clean (111) facet of Cu, (tert-butylimido)tris(dimethylamido)tantalum adsorbed on a full inhibitor layer of aniline (bound by aniline → C6H6N* + ½ H2; 5.4 per nm²), supercell area of 1.48 nm² by transition-state theory on r²SCAN+rVV10 (remark: not checked against measurements; with estimated vibrations) → log10 of the rate constant for non-dissociative desorption in s⁻¹ at 150 °C 12.8
clean (110) facet of Mo, reaction C2H5* + H2 → C2H6 + H* at a full inhibitor layer of iodoethane (bound by EtI → C2H5* + I*; 2.6 per nm²), supercell area 1.54 nm², p_gas = 10 Pa by transition-state theory on r²SCAN+rVV10 (remark: this method missed its lab check on layers' densities and losses; a lower path may exist; the loss may only thin the layer; the saddle may be that of another motion) → log10 of the net turnover frequency in s⁻¹ at 150 °C, neglecting competing reactions -4.1, log10 of the net turnover frequency in s⁻¹ at 250 °C, neglecting competing reactions -1.8, log10 of the net turnover frequency in s⁻¹ at 350 °C, neglecting competing reactions -1.0, log10 of the net turnover frequency in s⁻¹ at 450 °C, neglecting competing reactions -0.4
wurtzite-type CoO(0001) surface with a bridging OH coverage of 5.7 nm⁻² (model of the native oxide of Co), reaction Mo(cht)(CO)3 → C10H7MoO3* + H* (by C-H scission, and then H2O leaves to the gas, taking the surface's OH with it; Mo(cht)(CO)3 = tricarbonyl(cycloheptatriene)molybdenum), supercell area 1.40 nm², p_gas = 10 Pa by transition-state theory on HSE06-D3(BJ)//r²SCAN+rVV10 (remark: r2SCAN+rVV10 missed its lab check on sticking probabilities; a lower path may exist; includes a rearrangement of the surface; the adsorbed molecule has a nearly broken bond) → Arrhenius activation energy for reaction from the adsorbed state (250 °C) 1.45 eV, log10 of the rate constant from the adsorbed state in s⁻¹ at 250 °C -1.6
hydrogen-terminated silicon (110) surface with one H atom on each topmost Si, bis(cyclopentadienyl)ruthenium adsorbed, supercell area of 1.25 nm² by rev-vdW-DF2//r²SCAN+rVV10 (remark: not checked against measurements) → energy change on adsorption of the intact molecule (negative if bound) -0.41 eV
TiN(111) terminated by a full O overlayer where the next N plane would sit, with one H per three O, reaction Mo(PhEt)2 → MoC8H10(H)* + C8H10* (addition of the surface's O-H to its PhEt ligand and its Mo, with what it took from the surface in brackets, in which further bonds part too; Mo(PhEt)2 = bis(ethylbenzene)molybdenum), supercell area 1.62 nm², p_gas = 10 Pa by transition-state theory on rev-vdW-DF2//r²SCAN+rVV10 (remark: this method missed its lab check on sticking probabilities; other bonds change too) → log10 of the net turnover frequency in s⁻¹ at 150 °C, neglecting competing reactions -10.9, log10 of the net turnover frequency in s⁻¹ at 250 °C, neglecting competing reactions -9.1, log10 of the net turnover frequency in s⁻¹ at 350 °C, neglecting competing reactions -7.8, log10 of the net turnover frequency in s⁻¹ at 450 °C, neglecting competing reactions -6.9
hydroxylated rutile SnO2(110), with 4.7 terminal OH and 4.7 bridging OH per nm², reaction O-H* + MoO2Cl2 → O-MoO2Cl* + HCl at a full inhibitor layer of (dimethylamino)trimethylsilane (bound by SiMe3(NMe2) + H* → SiC3H9* + C2H7N; 2.3 per nm²), less one molecule per cell,, 1.29 nm² cell by r²SCAN+rVV10 (remark: sensitive to the slab's thickness) → Bader net atomic charge of the reacting O at the saddle point -1.18 e, Bader net atomic charge of the reacting H at the saddle point 0.46 e, Bader net atomic charge of the reacting Mo at the saddle point 2.65 e, Bader net atomic charge of the reacting Cl at the saddle point -0.51 e
clean (0001) facet of Ru, reaction HfCp2Me2 → C12H15Hf* + H* (by C-H scission; HfCp2Me2 = bis(cyclopentadienyl)dimethylhafnium) at a full inhibitor layer of aniline (bound by aniline → C6H6N* + ½ H2; 1.9 per nm²), supercell area of 1.57 nm² by rev-vdW-DF2//r²SCAN+rVV10 (remark: not checked against measurements) → transition-state energy referenced to the reactants at infinite separation -0.22 eV, E_TS − E_IS, with the adsorbed state as initial state (IS) 0.50 eV, shift of the transition-state energy by the inhibitor, inhibited less uninhibited surface, each at its best site 0.81 eV, adsorbed-product state energy with respect to the isolated reactants -0.94 eV
amorphous MoO3 with 4.1 OH per nm² (a model of molybdenum's native oxide), carrying the product of O-H* + Ru(tmm)(CO)3 → O-Ru(CO)3(tmm·H)*, reaction Ru(CO)3(tmm·H)* + H2 → RuH(CO)3(tmm·H)* + H* (with that H on an atom that held the fragment), 1.46 nm² cell by rev-vdW-DF2//r²SCAN+rVV10 (remark: not checked against measurements; one patch of a glass that a learned potential made; the path was followed in a higher electronic state) → adsorbed-product state energy with respect to the isolated reactants 0.86 eV
amorphous Si3N4 with 4.3 NH2 and 4.3 NH per nm², MoO2Cl2 adsorbed on a full inhibitor layer of octylphosphonic acid (bound by OctPO3H2 + NH2* → PC8H18O3* + NH3; 4.3 per nm²), 1.16 nm² cell by rev-vdW-DF2//r²SCAN+rVV10 (remark: not checked against measurements; one patch of a glass that a learned potential made; the slab has a lower form) → energy change on adsorption of the intact molecule (negative if bound) -0.28 eV
monoclinic HfO2(-111) hydroxylated to 2.3 OH/nm² at terminal sites and 2.3 OH/nm² at bridging sites, tricarbonyl(trimethylenemethane)ruthenium adsorbed, supercell area of 1.31 nm² by rev-vdW-DF2//r²SCAN+rVV10 (remark: not checked against measurements) → energy change on adsorption of the intact molecule (negative if bound) -0.66 eV
a-Ta2O5 (4.7 OH/nm²), tricarbonyl(trimethylenemethane)ruthenium adsorbed on a full inhibitor layer of butylphosphonic acid (bound by BuPO3H2 + OH* → PC4H10O3* + H2O; 4.7 per nm²), less one molecule per cell,, supercell area 1.27 nm², p_gas = 10 Pa by transition-state theory on optB88-vdW//r²SCAN+rVV10 (remark: not checked against measurements; one patch of a glass that a learned potential made; the reference layer relaxed to a lower form; the slab has a lower form; with estimated vibrations) → log10 θ_eq of the intact molecule at 250 °C, neglecting reactions -5.9
methylated a-SiO2 slab modeling SiOCH, bearing 2.8 Si-CH3 groups and 1.4 OH groups per nm², reaction O-H* + SiH(NMe2)3 → O-SiH(NMe2)2* + HNMe2 (SiH(NMe2)3 = tris(dimethylamino)silane) at a full inhibitor layer of (dimethylamino)trimethylsilane (bound by SiMe3(NMe2) + H* → SiC3H9* + C2H7N; 0.7 per nm²), supercell area of 1.45 nm² by r²SCAN+rVV10 (remark: one patch of a glass that a learned potential made; the slab may have a lower form) → Bader net atomic charge of the reacting O at the saddle point -1.59 e, Bader net atomic charge of the reacting H at the saddle point 0.45 e, Bader net atomic charge of the reacting Si at the saddle point 3.08 e, Bader net atomic charge of the reacting N at the saddle point -1.31 e
bare Cu(111) versus amorphous Si2N2O with 1.7 NH2, 3.4 OH and 3.4 NH per nm², initial uptake of tetrakis(tert-butoxo)hafnium with no inhibitor, gas-phase precursor at a pressure of 10 Pa by transition-state theory on r²SCAN+rVV10 (no better than guessing on published processes) (remark: this method missed its lab check on sticking probabilities; first steps on ideal surfaces, not a film's selectivity; one patch of a glass that a learned potential made; the slab has a lower form; this approach missed its lab check on selectivity) → base-10 logarithm of the uptake rate on Cu(111) relative to Si2N2O at 150 °C 0.0, base-10 logarithm of the uptake rate on Cu(111) relative to Si2N2O at 250 °C -0.3
a-Al2O3 (7.2 OH/nm²), reaction [C5H7O2]* + Mo(NMe2)4 → NMe2* + [C5H7O2]Mo(NMe2)3* (Mo(NMe2)4 = tetrakis(dimethylamido)molybdenum) at a full inhibitor layer of acetylacetone (enol) (bound by Hacac + OH* → C5H7O2* + H2O; 3.6 per nm²), supercell area 1.11 nm², p_gas = 10 Pa by transition-state theory on rev-vdW-DF2//r²SCAN+rVV10 (remark: not checked against measurements; from a constrained structure, not a true saddle; one patch of a glass that a learned potential made; the slab has a lower form; the top may be a constrained point on the way into the layer; with estimated vibrations) → log10 of the rate constant from the adsorbed state in s⁻¹ at 250 °C -17.4
bare W(110), reaction [C2H5S]* + Hf(NMe2)4 → NMe2* + [C2H5S]Hf(NMe2)3 (Hf(NMe2)4 = tetrakis(dimethylamido)hafnium) at a full inhibitor layer of diethyl disulfide (bound by Et2S2 → 2 C2H5S*; 2.7 per nm²), less one molecule per cell,, 1.48 nm² cell by optB88-vdW//r²SCAN+rVV10 (remark: not checked against measurements; an unconfirmed saddle) → transition-state energy referenced to the reactants at infinite separation -0.16 eV, E_TS − E_IS, with the adsorbed state as initial state (IS) 0.97 eV
a-WO3 (4.1 OH nm⁻²), modelling the native oxide of tungsten, bearing the surface product of O-H* + MoCl5 → O-MoCl4* + HCl, reaction MoCl4* + H2 → MoHCl3* + HCl, supercell area 1.46 nm², p_gas = 10 Pa by transition-state theory on HSE06-D3(BJ)//r²SCAN+rVV10 (remark: not checked against measurements; one patch of a glass that a learned potential made; the precursor's own reaction is doubtful) → log10 of the net turnover frequency in s⁻¹ at 150 °C, neglecting competing reactions -8.4, log10 of the net turnover frequency in s⁻¹ at 250 °C, neglecting competing reactions -6.2, log10 of the net turnover frequency in s⁻¹ at 350 °C, neglecting competing reactions -4.7, log10 of the net turnover frequency in s⁻¹ at 450 °C, neglecting competing reactions -3.6
(0001)-oriented hexagonal La2O3 with a hydroxyl-terminated surface carrying 10.0 OH sites per nm², reaction [C4H9S]* + HfCl4 → Cl* + [C4H9S]HfCl3 at a full inhibitor layer of butanethiol (bound by BuSH + OH* → C4H9S* + H2O; 5.8 per nm²), less one molecule per cell,, supercell area 1.20 nm², p_gas = 10 Pa by transition-state theory on HSE06-D3(BJ)//r²SCAN+rVV10 (remark: not checked against measurements; from a constrained structure, not a true saddle; other bonds change too; the slab has a lower form; the surface has many forms, and lower ones may exist; the true top may be higher; with estimated vibrations) → log10 of the net turnover frequency in s⁻¹ at 150 °C, neglecting competing reactions -4.1, log10 of the net turnover frequency in s⁻¹ at 250 °C, neglecting competing reactions -3.8, log10 of the net turnover frequency in s⁻¹ at 350 °C, neglecting competing reactions -3.6
bare NiSi(010), in the setting Pnma, whose b is the shortest axis, reaction Mo(CO)6 → MoC5O5* + CO*, 1.13 nm² cell by r²SCAN+rVV10 (remark: the slab has a lower form) → Bader net atomic charge of the reacting Ni at the saddle point -0.38 e, Bader net atomic charge of the reacting Si at the saddle point 0.28 e, Bader net atomic charge of the reacting Mo at the saddle point 1.45 e, Bader net atomic charge of the reacting C at the saddle point 0.85 e
clean (111) facet of Rh, reaction MoO2Cl2 → MoOCl2* + O* at a full inhibitor layer of butanethiol (bound by BuSH → C4H9S* + ½ H2; 7.0 per nm²), less one molecule per cell,, supercell area of 0.99 nm² by rev-vdW-DF2//r²SCAN+rVV10 (remark: not checked against measurements; an unconfirmed saddle; its electronic state is in doubt; r2SCAN+rVV10's magnetism here may be an artefact; the reference layer relaxed to a lower form) → transition-state energy referenced to the reactants at infinite separation 1.32 eV, E_TS − E_IS, with the adsorbed state as initial state (IS) 1.94 eV, shift of the transition-state energy by the inhibitor, inhibited less uninhibited surface, each at its best site 2.40 eV
Si0.5Ge0.5(100)-(2×1) slab with one H adsorbed on each atom of the surface dimers, reaction MoOCl4 → MoCl4* + O*, supercell area 1.22 nm², p_gas = 10 Pa by transition-state theory on rev-vdW-DF2//r²SCAN+rVV10 (remark: this method missed its lab check on sticking probabilities; a higher saddle may lie on the way; an electron probably moves on adsorption; one random arrangement of the alloy; other bonds change too; with estimated vibrations) → Arrhenius activation energy for reaction from the adsorbed state (250 °C) 1.03 eV, log10 of the rate constant from the adsorbed state in s⁻¹ at 250 °C 3.5, lg(r_f / s⁻¹) per site, reverse reaction excluded, T = 250 °C -1.9
clean (111) facet of Pt, reaction C2H3O2* + H2O → AcOH + OH* at a full inhibitor layer of acetic acid (bound by AcOH → C2H3O2* + ½ H2; 7.2 per nm²), supercell area 1.67 nm², p_gas = 10 Pa by transition-state theory on r²SCAN+rVV10 (remark: this method missed its lab check on layers' densities and losses) → −k_B d ln k_des/d(1/T) of the gaseous product at 250 °C 1.12 eV, log10 of the pre-exponential factor for product desorption in s⁻¹ at 250 °C 17.0, log10 of the desorption rate constant of the gaseous product in s⁻¹ at 250 °C 6.2
bare Si-Co-Si-terminated CoSi2(111) surface, reaction HfCl4 → HfCl3* + Cl* at a full inhibitor layer of butanethiol (bound by BuSH → C4H9S* + H*; 3.6 per nm²), less one molecule per cell,, supercell area of 1.10 nm² by rev-vdW-DF2//r²SCAN+rVV10 (remark: not checked against measurements; the top may be a constrained point on the way into the layer) → transition-state energy referenced to the reactants at infinite separation -0.26 eV, shift of the transition-state energy by the inhibitor, inhibited less uninhibited surface, each at its best site 0.54 eV